Relaxed structures from a DFT study of interstitial H near the interface of amorphous Y2O3 on amorphous SiO2

They can include metastable forms and reference structures, such as a clean host or a free molecule. Learned potentials proposed many of the starting structures, and made any amorphous part.

A periodic cell (O260Si70Y80), relaxed in HSE06:
410
Lattice="11 11 0 -11 11 0 0 0 24.2653" pbc="T T T"
Y -9.8 11.949 0.009
Y 1.2 11.949 0.009
Si 1.229 5.886 0.164
Si 1.228 16.886 0.164
Y -1.961 6.69 0.431
Y -1.961 17.69 0.431
O -0.605 2.281 0.542
O -0.237 5.291 0.526
Y -3.712 9.642 0.495
Y 7.288 9.642 0.495
O -0.605 13.281 0.542
O -0.237 16.291 0.526
Si -6.74 11.89 0.625
Si 4.26 11.89 0.625
O 1.293 7.425 0.7
O -4.055 7.547 0.658
O 6.945 7.547 0.658
O 1.293 18.425 0.7
O 2.371 5.146 1.041
O -2.299 11.268 1.017
O 8.701 11.268 1.017
O 2.371 16.146 1.041
O -5.339 11.27 1.072
O 5.661 11.27 1.072
Y -5.875 6.668 1.161
Y 5.125 6.668 1.161
O -5.492 15.562 1.225
O 5.508 15.562 1.225
O -1.863 8.579 1.458
O -1.863 19.579 1.458
O -7.171 8.36 1.703
O 3.829 8.36 1.703
O -7.732 12.589 1.732
O 3.268 12.589 1.732
O -3.068 14.062 1.694
O 7.932 14.062 1.694
O -10.225 11.082 1.911
O 0.775 11.083 1.911
Y -7.255 14.738 2.107
Y 3.745 14.738 2.107
Y -0.943 3.962 2.277
O -2.386 5.827 2.337
Y -0.943 14.962 2.277
O -2.386 16.827 2.337
O -4.16 9.648 2.626
O 6.84 9.648 2.626
Y -3.874 12.085 2.657
Y 7.126 12.085 2.657
Y 2.074 7.07 2.825
Y -0.863 9.987 2.788
Y 2.074 18.07 2.825
Y -0.863 20.987 2.788
Y -3.366 7.725 3.146
Y 7.634 7.725 3.146
O -5.452 13.674 3.112
O 5.548 13.674 3.112
Y -4.076 4.422 3.211
Y -4.076 15.422 3.211
O -5.118 6.44 3.286
O 5.882 6.44 3.286
Y -9.149 12.083 3.471
Y 1.851 12.083 3.471
O 0.449 2.849 3.563
Y -6.213 9.433 3.643
Y 4.787 9.433 3.643
O 0.449 13.849 3.563
O 3.305 5.202 3.656
O 0.726 8.623 3.728
O 3.305 16.202 3.656
O 0.726 19.623 3.728
O 0.514 5.747 3.802
O 0.514 16.747 3.802
O -2.137 11.513 3.96
O 8.863 11.513 3.96
O -2.21 3.812 4.354
O -7.71 10.745 4.423
O 3.29 10.745 4.423
O -2.21 14.812 4.354
O -7.634 7.926 4.47
O 3.366 7.926 4.47
O -1.972 8.761 4.452
O -4.958 11.362 4.488
O 6.042 11.362 4.488
O -1.972 19.761 4.452
O -8.058 13.548 4.874
O 2.942 13.548 4.874
Y 1.667 4.349 5.036
Y -0.558 7.208 4.975
Y 1.667 15.349 5.036
Y -0.558 18.208 4.975
Y -1.047 2.052 5.111
Y -1.047 13.052 5.111
Y 4.566 6.199 5.174
O -4.706 8.391 5.236
O 6.294 8.391 5.236
Y -5.928 13.187 5.183
Y 5.073 13.187 5.183
Y 4.566 17.199 5.174
O -10.35 11.369 5.289
O 0.65 11.369 5.289
Y -9.05 9.362 5.432
Y 1.95 9.362 5.432
Y -3.419 10.239 5.389
Y 7.58 10.239 5.389
O -4.997 15.308 5.381
O 6.003 15.308 5.381
O -1.841 6.257 6.413
O -1.841 17.257 6.413
O 0.477 3.016 6.541
Y -3.056 4.457 6.525
O 2.943 5.472 6.51
O 0.477 14.016 6.541
Y -3.056 15.457 6.525
O 2.943 16.472 6.51
O 0.685 7.883 6.627
O -2.728 13.158 6.6
O 8.272 13.158 6.6
O 0.685 18.883 6.627
Y -8.892 12.445 6.754
Y 2.108 12.445 6.754
O -6.697 12.511 7.173
O 4.303 12.511 7.173
O -6.829 8.187 7.395
O 4.171 8.187 7.395
O -4.363 10.441 7.441
O 6.637 10.441 7.441
Y -4.643 7.983 7.473
Y 6.357 7.983 7.473
O -8.849 10.383 7.519
O 2.151 10.383 7.519
O -4.337 5.868 7.953
Y 2.33 7.019 7.974
O -4.337 16.868 7.953
Y 2.331 18.02 7.974
Y -1.032 6.73 8.382
O -2.011 8.884 8.4
Y 0.053 9.979 8.354
Y -6.664 10.28 8.405
Y 4.336 10.28 8.405
Y -3.34 12.184 8.402
Y 7.66 12.184 8.402
Y -1.032 17.73 8.382
O -2.011 19.884 8.4
Y 0.053 20.979 8.354
Y -0.097 3.247 8.635
O -1.939 4.486 8.602
Y -0.097 14.247 8.635
O -1.939 15.486 8.602
O 0.835 5.332 8.729
O 0.835 16.332 8.729
O -1.097 1.131 8.931
O 2.108 2.186 8.935
O -1.097 12.131 8.931
O 2.108 13.186 8.935
Y -6.714 13.867 8.855
Y 4.286 13.867 8.855
O 0.589 8.119 9.194
O 0.589 19.119 9.194
O -4.492 13.899 9.326
O 6.508 13.899 9.326
O -5.131 8.738 9.517
O 5.869 8.738 9.517
Y -3.751 4.942 9.823
Y -3.751 15.942 9.823
O -6.397 12.063 9.922
O 4.603 12.063 9.922
O -2.389 6.86 10.339
O 2.776 6.989 10.282
Y -3.164 9.082 10.3
Y 7.836 9.082 10.3
O -7.757 9.722 10.345
O 3.243 9.722 10.345
O -2.389 17.86 10.339
O 2.776 17.989 10.282
O -10.291 10.633 10.364
O 0.709 10.633 10.364
O -3.26 11.245 10.473
O 7.74 11.246 10.473
O 3.615 4.146 10.617
O 3.616 15.146 10.617
Y 1.637 5.205 10.697
Y 1.637 16.205 10.697
O 0.163 3.408 10.929
Y -8.445 11.786 10.852
Y 2.555 11.786 10.852
O 0.163 14.408 10.929
O -5.479 5.962 11.067
O 5.521 5.962 11.067
Y -6.418 8.042 11.146
Y 4.582 8.042 11.146
Y 1.342 8.605 11.109
Y -1.103 11.743 11.1
Y 9.897 11.743 11.1
Y 1.342 19.605 11.109
O -0.014 6.503 11.495
Y -4.842 12.566 11.5
Y 6.158 12.566 11.5
O -0.014 17.503 11.495
O -1.257 9.474 11.626
O -1.257 20.474 11.626
Si 4.67 4.745 11.728
Si -1.597 6.396 11.689
Si 4.67 15.745 11.728
Si -1.597 17.396 11.689
O -2.256 4.903 11.87
O -2.256 15.903 11.87
O -2.7 13.303 12.056
O 8.3 13.302 12.056
O -5.321 14.584 12.124
O 5.679 14.584 12.124
O 0.855 1.457 12.4
O -4.569 9.046 12.384
O 6.431 9.046 12.384
O 0.855 12.457 12.4
Si 0.482 3.003 12.475
Si 0.482 14.003 12.475
O -6.868 11.929 12.569
O 4.132 11.929 12.569
O -7.925 8.4 12.814
O 3.075 8.4 12.814
Si -2.281 3.6 12.888
O 1.647 4.061 12.94
O 3.71 5.433 12.93
O -2.057 7.343 12.943
Si -2.281 14.6 12.888
O 1.647 15.061 12.94
O 3.71 16.433 12.93
O -2.057 18.343 12.943
Si -1.457 8.851 13.096
Si -1.457 19.851 13.096
O -0.777 3.34 13.428
O -0.777 14.34 13.428
O 0.033 8.709 13.736
O 0.033 19.709 13.736
Si 2.396 5.199 13.848
Si -4.11 9.708 13.783
Si 6.89 9.708 13.783
Si 2.396 16.199 13.848
O -2.47 9.844 13.867
O 8.53 9.844 13.867
O -4.757 11.249 13.854
O 6.243 11.249 13.854
O 1.357 6.446 14.01
Si -6.412 11.475 14.024
Si 4.588 11.475 14.024
O 1.357 17.446 14.01
O -3.177 4.036 14.136
O -3.176 15.036 14.136
Si -7.541 8.611 14.352
Si 3.459 8.611 14.352
O -6.902 10.057 14.57
O 4.098 10.057 14.57
Si 0.852 7.78 14.803
Si 0.852 18.78 14.803
O -6.543 7.464 14.945
O 4.457 7.464 14.945
O -4.425 8.881 15.142
O 6.575 8.881 15.142
O -4.178 6.268 15.2
O -6.883 12.524 15.158
O 4.117 12.524 15.158
O -4.178 17.268 15.2
O 2.137 8.591 15.287
O 2.137 19.591 15.287
O 2.684 4.745 15.355
O 2.684 15.745 15.355
Si -3.649 4.777 15.471
Si -3.649 15.777 15.471
Si -5.092 7.508 15.67
Si 5.908 7.508 15.67
O 0.092 4.219 15.962
O 0.092 15.219 15.962
O -0.048 7.542 16.108
O -4.874 14.923 16.063
O 6.126 14.923 16.063
O -0.048 18.542 16.108
Si 1.644 4.129 16.431
Si 1.644 15.129 16.431
O 1.978 2.566 16.466
O -2.407 4.796 16.522
O 1.978 13.566 16.466
O -2.407 15.796 16.522
Si -7.646 12.745 16.564
Si 3.354 12.745 16.564
O -1.612 2.291 16.847
O -1.612 13.291 16.847
Si -1.165 3.841 16.916
Si -1.165 14.841 16.916
O -5.211 7.464 17.303
O 5.789 7.464 17.303
O -8.132 11.394 17.29
O 2.868 11.393 17.29
O -4.119 12.681 17.304
O 6.881 12.681 17.304
Si -5.079 14.006 17.359
Si 5.921 14.006 17.359
O -6.629 13.621 17.457
O 4.371 13.621 17.457
Si -0.423 7.9 17.638
O -1.923 8.483 17.639
Si -0.423 18.9 17.638
O -1.923 19.483 17.639
O 1.738 4.921 17.845
O 1.738 15.921 17.845
Si -2.603 12.558 17.898
Si 8.397 12.558 17.898
O -6.83 9.324 17.987
O 4.17 9.324 17.987
O -4.209 9.704 18.106
O 6.791 9.704 18.106
O -2.058 11.067 18.131
O 8.942 11.067 18.131
O -0.65 4.053 18.447
Si -5.421 8.672 18.37
Si 5.579 8.672 18.37
O 0.514 8.957 18.43
O -0.65 15.053 18.447
O 0.514 19.957 18.43
O -0.326 6.553 18.48
Si -2.662 9.627 18.499
Si 8.338 9.627 18.499
O -0.326 17.553 18.48
Si -7.562 10.63 18.577
Si 3.438 10.63 18.577
O -4.645 14.851 18.671
O 6.355 14.851 18.671
Si 0.441 5.183 18.809
Si 0.441 16.183 18.809
O -6.518 11.638 19.277
O 4.482 11.638 19.277
O -2.624 13.31 19.335
O 8.376 13.31 19.335
O -8.62 10.148 19.692
O 2.38 10.148 19.692
Si 1.089 9.216 19.928
Si -3.831 14.211 19.919
Si 7.169 14.211 19.919
Si 1.089 20.216 19.928
O -5.398 8.431 19.977
O 5.602 8.431 19.977
O -2.513 9.255 20.077
O 8.487 9.255 20.077
O 0.891 5.228 20.343
O 0.891 16.228 20.343
O 1.368 7.819 20.719
Si -5.998 12.128 20.717
Si 5.002 12.128 20.717
O -4.855 13.262 20.717
O 6.145 13.262 20.717
O 1.368 18.82 20.719
O 0.051 10.068 20.839
O 0.051 21.068 20.839
O -3.269 4.377 20.856
O -3.269 15.377 20.856
O 3.283 6.057 21.04
O 3.283 17.057 21.04
Si 1.702 6.306 21.239
Si 1.702 17.306 21.239
O -2.626 6.892 21.336
O -2.626 17.892 21.336
Si -5.526 9.21 21.423
Si 5.474 9.21 21.423
O -5.336 10.822 21.361
O 5.664 10.822 21.361
Si -2.698 8.497 21.471
Si 8.302 8.497 21.471
O -7.239 12.775 21.51
O 3.761 12.775 21.51
O -5.132 6.083 21.637
O 5.868 6.083 21.637
Si -3.583 5.651 21.793
Si -3.583 16.651 21.793
Si 4.374 5.789 22.206
O -6.805 8.844 22.223
O 4.195 8.844 22.223
O -4.087 8.886 22.231
O 6.913 8.886 22.231
Si 4.374 16.789 22.206
Si -0.309 10.033 22.423
Si -0.309 21.033 22.423
O -6.6 15.176 22.507
O 4.4 15.175 22.507
O -1.555 8.94 22.563
O -1.555 19.94 22.563
O 1.31 6.064 22.78
Si -7.351 13.761 22.792
Si 3.649 13.761 22.792
O 1.31 17.064 22.78
O -0.812 11.457 23.039
O 10.188 11.457 23.039
O -3.237 5.26 23.314
O 0.998 9.775 23.279
O -2.978 12.894 23.329
O 8.022 12.894 23.329
O -3.237 16.26 23.314
O 0.998 20.775 23.279
O 2.215 2.714 23.419
O 2.215 13.714 23.419
O 4.036 6.607 23.53
O 4.036 17.607 23.53
Y -8.134 8.727 23.93
Y 2.866 8.727 23.93
O -6.259 13.177 23.928
O 4.741 13.177 23.928
O -7.717 10.903 24.116
O 3.283 10.903 24.116
Y -4.203 14.413 24.127
Y 6.797 14.413 24.127
Si -1.75 12.347 24.166
Si 9.25 12.346 24.166

A periodic cell (HO260Si70Y80, charge +1), relaxed in HSE06:
411
Lattice="11 11 0 -11 11 0 0 0 24.2653" pbc="T T T"
Si 1.249 5.922 0.191
Si 1.24 16.877 0.153
Y -1.954 6.662 0.384
Y -1.947 17.675 0.405
O -0.626 2.277 0.501
O -0.204 5.29 0.538
Y -3.715 9.623 0.473
Y 7.304 9.617 0.487
O -0.609 13.271 0.529
O -0.224 16.272 0.51
O -4.044 7.538 0.638
Si -6.74 11.871 0.628
O 1.291 7.457 0.748
O 6.95 7.529 0.684
Si 4.249 11.854 0.661
O 1.299 18.413 0.695
O 2.419 5.197 1.04
O -2.275 11.236 1.016
O 8.701 11.255 0.997
O 2.379 16.141 1.041
Y -5.86 6.658 1.149
O -5.352 11.224 1.087
O 5.618 11.195 1.144
Y 5.116 6.656 1.162
O -5.483 15.549 1.214
O 5.514 15.551 1.22
O -1.84 8.54 1.43
O -1.842 19.563 1.434
O -7.158 8.346 1.691
O 3.857 8.395 1.676
O -7.724 12.582 1.733
O -3.052 14.04 1.683
O 7.921 14.032 1.673
O 3.264 12.549 1.781
O -10.236 11.109 1.905
O 0.775 11.078 1.907
Y -7.256 14.733 2.087
Y 3.75 14.719 2.084
Y -0.986 3.905 2.206
O -2.402 5.778 2.267
Y -0.914 14.952 2.255
O -2.359 16.804 2.309
O -4.11 9.624 2.626
O 6.912 9.647 2.637
Y -3.876 12.07 2.639
Y 7.15 12.079 2.65
Y -0.899 9.993 2.7
Y 2.09 18.051 2.814
Y -0.853 20.973 2.773
Y 2.094 7.155 2.858
Y -3.318 7.688 3.132
Y 7.666 7.698 3.13
O -5.444 13.656 3.096
O 5.545 13.663 3.111
Y -4.08 4.41 3.2
Y -4.063 15.403 3.18
O -5.098 6.442 3.276
O 5.92 6.411 3.276
O 0.46 2.903 3.538
Y 1.882 12.017 3.473
Y -9.145 12.097 3.464
O 3.306 5.197 3.64
Y -6.201 9.414 3.609
Y 4.849 9.486 3.563
O 0.455 13.784 3.567
O 3.327 16.167 3.652
O 0.742 19.608 3.71
O 0.53 16.712 3.787
O 0.579 5.915 3.9
O 0.85 8.832 3.924
O -2.108 11.523 3.955
O 8.885 11.517 3.953
O -2.21 3.805 4.324
O -2.206 14.856 4.348
O 3.524 7.902 4.402
O -1.927 8.783 4.418
O -7.699 10.737 4.382
O -1.945 19.749 4.438
O -7.616 7.915 4.457
O 3.31 10.732 4.502
O -4.949 11.348 4.466
O 6.064 11.365 4.483
O 2.931 13.497 4.892
O -8.057 13.558 4.875
Y 1.655 4.376 5.025
Y 1.687 15.323 5.027
Y -0.537 18.189 4.961
Y -1.036 2.072 5.101
Y 4.598 6.124 5.138
Y -0.462 7.353 5.088
H 0.232 10.455 5.101
Y -1.126 13.134 5.108
O -4.673 8.368 5.235
O 6.315 8.412 5.219
Y -5.93 13.165 5.169
Y 5.086 13.188 5.186
Y 4.583 17.189 5.167
O -10.335 11.385 5.273
Y -9.037 9.363 5.413
Y -3.423 10.218 5.365
Y 7.614 10.228 5.378
O 0.508 11.324 5.427
O -5.004 15.285 5.357
O 6.028 15.311 5.381
Y 2.356 9.191 5.668
O -1.743 6.263 6.439
O -1.845 17.279 6.405
O 0.482 3.034 6.544
Y -3.017 4.485 6.525
O 2.933 5.516 6.503
O 0.471 13.982 6.528
Y -3.092 15.507 6.533
O 2.962 16.447 6.504
O -2.755 13.225 6.608
O 8.306 13.19 6.607
O 0.713 18.86 6.598
Y -8.89 12.457 6.747
O 0.765 8.007 6.75
Y 2.153 12.485 6.834
O -6.693 12.51 7.171
O 4.33 12.558 7.202
O 4.041 8.306 7.294
Y 6.265 8.021 7.426
O -6.823 8.186 7.389
O -4.331 10.443 7.418
O 6.649 10.441 7.449
Y -4.64 7.993 7.479
O -8.843 10.387 7.5
O 2.199 10.463 7.591
O -4.404 16.908 7.914
O -4.289 5.884 7.956
Y 2.336 18.015 7.959
Y 2.321 6.962 8.079
O -1.986 8.868 8.422
Y 0.085 9.939 8.373
Y -6.674 10.284 8.404
Y -3.344 12.197 8.396
Y 7.68 12.207 8.399
Y -1.027 17.76 8.372
O -1.978 19.923 8.396
Y 0.068 21.005 8.366
Y -1.043 6.715 8.456
Y 4.356 10.339 8.493
O -1.92 4.495 8.631
Y -0.133 14.267 8.622
O -1.966 15.526 8.589
Y -0.075 3.244 8.655
O 0.822 16.338 8.706
O 0.856 5.328 8.785
O 2.103 2.172 8.936
O -1.102 12.148 8.924
O 2.123 13.244 8.94
Y -6.717 13.86 8.864
Y 4.317 13.916 8.881
O -1.09 1.145 8.952
O 0.607 19.132 9.172
O 0.591 8.098 9.271
O -4.499 13.925 9.31
O 6.526 13.912 9.322
O 5.817 8.73 9.492
O -5.13 8.76 9.514
Y -3.74 4.944 9.844
Y -3.782 15.972 9.806
O -6.393 12.062 9.926
O 4.597 12.101 9.951
O 2.784 6.991 10.33
Y -3.165 9.092 10.314
Y 7.82 9.098 10.252
O -7.762 9.725 10.332
O -2.416 17.88 10.317
O 2.773 17.989 10.278
O -2.404 6.865 10.377
O 3.252 9.747 10.397
O -10.293 10.632 10.382
O 0.716 10.644 10.379
O -3.261 11.256 10.464
O 7.722 11.256 10.466
O 3.605 4.152 10.621
O 3.613 15.167 10.626
Y 1.626 16.206 10.676
Y 1.628 5.209 10.778
Y -8.446 11.783 10.865
Y 2.547 11.818 10.883
O 0.149 14.412 10.912
O 0.179 3.41 10.96
O -5.479 5.98 11.062
O 5.51 5.966 11.079
Y -6.42 8.055 11.143
Y 9.89 11.736 11.117
Y -1.107 11.755 11.093
Y 1.339 19.596 11.105
Y 4.585 8.052 11.193
Y 1.338 8.628 11.17
O -0.031 6.505 11.534
Y -4.843 12.561 11.513
Y 6.163 12.571 11.528
O -0.038 17.504 11.456
O -1.256 9.484 11.644
O -1.29 20.467 11.6
Si 4.661 4.743 11.736
Si -1.613 6.401 11.73
Si 4.672 15.766 11.732
Si -1.621 17.402 11.663
O -2.285 15.91 11.836
O -2.261 4.903 11.898
O -2.702 13.305 12.055
O 8.303 13.299 12.072
O -5.331 14.579 12.122
O 5.693 14.604 12.103
O 0.846 1.443 12.419
O -4.564 9.065 12.38
O 6.422 9.054 12.374
O 0.841 12.48 12.404
Si 0.482 2.99 12.508
Si 0.468 14.027 12.465
O -6.873 11.928 12.569
O 4.123 11.947 12.588
O -7.924 8.414 12.805
O 3.067 8.407 12.841
Si -2.283 3.594 12.911
O 3.699 5.424 12.943
Si -2.297 14.616 12.871
O 1.644 15.079 12.915
O 3.719 16.441 12.94
O -2.07 18.337 12.928
O 1.648 4.043 12.989
O -2.07 7.357 12.975
Si -1.461 8.864 13.117
Si -1.473 19.846 13.074
O -0.788 14.384 13.411
O -0.781 3.332 13.453
O 0.034 8.709 13.748
O 0.023 19.707 13.704
Si -4.114 9.719 13.788
Si 6.886 9.71 13.776
O 6.238 11.25 13.848
Si 2.392 16.209 13.838
Si 2.398 5.194 13.884
O 8.525 9.844 13.851
O -2.474 9.86 13.882
O -4.765 11.259 13.858
O 1.361 6.446 14.018
Si -6.421 11.48 14.029
Si 4.586 11.482 14.039
O 1.352 17.456 13.988
O -3.193 15.051 14.117
O -3.186 4.026 14.153
Si -7.549 8.619 14.348
Si 3.452 8.62 14.38
O -6.905 10.061 14.573
O 4.091 10.067 14.587
Si 0.849 7.776 14.818
Si 0.839 18.787 14.784
O -6.556 7.468 14.94
O 4.452 7.469 14.956
O -4.435 8.881 15.136
O 6.571 8.883 15.133
O -4.19 6.267 15.193
O -6.904 12.534 15.152
O 4.136 12.535 15.176
O -4.183 17.271 15.198
O 2.128 8.592 15.31
O 2.671 15.749 15.344
O 2.12 19.602 15.27
O 2.684 4.765 15.397
Si -3.658 4.78 15.482
Si -3.655 15.779 15.464
Si -5.103 7.507 15.664
Si 5.908 7.511 15.673
O 0.089 4.24 15.991
O 0.087 15.212 15.954
O -0.051 7.521 16.117
O -4.878 14.921 16.055
O 6.115 14.929 16.073
O -0.062 18.548 16.088
Si 1.638 15.126 16.423
O 1.968 2.574 16.479
Si 1.639 4.138 16.466
O -2.416 4.808 16.532
O 1.981 13.566 16.458
O -2.41 15.792 16.509
Si -7.658 12.751 16.565
Si 3.358 12.752 16.575
O -1.62 13.286 16.834
O -1.616 2.305 16.854
Si -1.174 3.855 16.934
Si -1.171 14.834 16.906
O -5.221 7.461 17.297
O 5.792 7.471 17.304
O -8.14 11.396 17.286
O 2.875 11.399 17.296
O -4.125 12.675 17.292
O 6.879 12.681 17.302
Si -5.081 14.002 17.351
Si 5.92 14.007 17.366
O -6.633 13.622 17.453
O 4.368 13.628 17.476
Si -0.425 7.893 17.645
O -1.926 8.475 17.637
Si -0.424 18.893 17.625
O -1.923 19.479 17.641
O 1.734 15.914 17.839
O 1.729 4.913 17.89
Si -2.608 12.549 17.884
Si 8.396 12.554 17.895
O -6.831 9.33 17.977
O 4.173 9.33 18.002
O -4.212 9.699 18.1
O 6.794 9.71 18.106
O -2.06 11.059 18.115
O 8.948 11.064 18.116
Si -5.427 8.67 18.362
Si 5.584 8.676 18.373
O 0.516 8.957 18.424
O -0.657 15.043 18.438
O 0.525 19.939 18.42
O -0.671 4.062 18.471
O -0.329 6.558 18.505
Si -2.666 9.622 18.491
Si 8.342 9.628 18.496
O -0.329 17.543 18.461
Si -7.566 10.632 18.571
Si 3.44 10.638 18.586
O -4.643 14.844 18.664
O 6.365 14.849 18.675
Si 0.425 5.183 18.844
Si 0.434 16.173 18.8
O -6.528 11.644 19.275
O 4.477 11.647 19.296
O -2.629 13.291 19.326
O 8.371 13.284 19.343
O -8.618 10.142 19.688
O 2.374 10.161 19.694
Si 1.091 9.217 19.92
Si -3.831 14.198 19.909
Si 7.176 14.204 19.92
Si 1.102 20.193 19.916
O -5.406 8.427 19.969
O 5.616 8.425 19.977
O -2.519 9.254 20.071
O 8.486 9.261 20.077
O 0.882 16.217 20.335
O 0.866 5.237 20.383
O 1.389 7.825 20.712
Si -6.005 12.129 20.715
Si 5.017 12.125 20.731
O -4.859 13.261 20.717
O 6.14 13.279 20.733
O 1.404 18.799 20.705
O -3.242 4.372 20.844
O 0.044 10.058 20.833
O -3.256 15.359 20.847
O 0.057 21.032 20.834
O 3.278 6.028 21.049
O 3.29 16.992 21.042
Si 1.713 17.281 21.227
Si 1.704 6.316 21.252
O -2.623 6.892 21.34
O -2.622 17.883 21.314
Si -5.536 9.206 21.413
Si 5.488 9.211 21.418
O -5.35 10.818 21.358
O 5.706 10.821 21.352
Si -2.706 8.497 21.463
Si 8.304 8.486 21.461
O -7.242 12.779 21.516
O -5.126 6.058 21.624
O 5.874 6.064 21.609
O 3.781 12.745 21.558
Si -3.575 5.64 21.776
Si -3.576 16.64 21.77
Si 4.388 5.778 22.2
O -6.811 8.832 22.215
O -4.097 8.882 22.223
O 4.195 8.872 22.207
O 6.917 8.865 22.236
Si 4.386 16.758 22.207
Si -0.315 10.026 22.414
Si -0.308 21.012 22.414
O 4.442 15.146 22.548
O -6.577 15.169 22.535
O -1.568 8.944 22.563
O -1.554 19.92 22.561
O 1.327 6.136 22.809
Si 3.673 13.738 22.831
Si -7.336 13.754 22.806
O 1.32 17.056 22.773
O 10.182 11.443 23.014
O -0.812 11.455 23.028
O -3.23 5.243 23.299
O 0.988 9.769 23.276
O -3.002 12.85 23.342
O 7.995 12.867 23.312
O -3.232 16.256 23.296
O 0.993 20.767 23.282
O 2.237 2.72 23.452
O 4.07 6.624 23.512
O 2.241 13.714 23.465
O 4.046 17.589 23.522
Y -8.134 8.715 23.918
Y 2.871 8.724 23.905
O -6.24 13.151 23.931
O 4.749 13.148 23.987
O -7.725 10.893 24.116
O 3.264 10.9 24.123
Si 9.237 12.325 24.131
Y -4.198 14.411 24.108
Y 6.788 14.407 24.103
Si -1.752 12.33 24.159
Y -9.802 11.942 24.259
Y 1.193 11.944 24.258
